| Crystal | Case | Theory | Remark | Nuclear quadrupole coupling constant C_Q of ¹⁷O [MHz] |
|---|---|---|---|---|
| amorphous InGaZnO4 (cooled at 3 K/ps) | O atom (bonded to 2 Ga and 1 Zn; 2.52 Å from the defect) at an O vacancy (charge 0; the missing O was bonded to 3 Ga; nearest metals Ga at 1.7 Å, Ga at 1.9 Å, Ga at 2.4 Å, Ga at 2.8 Å and Zn at 3.3 Å) | LAK on r²SCAN geometries | such values missed their lab check; a learned potential made the glass | 4.27 |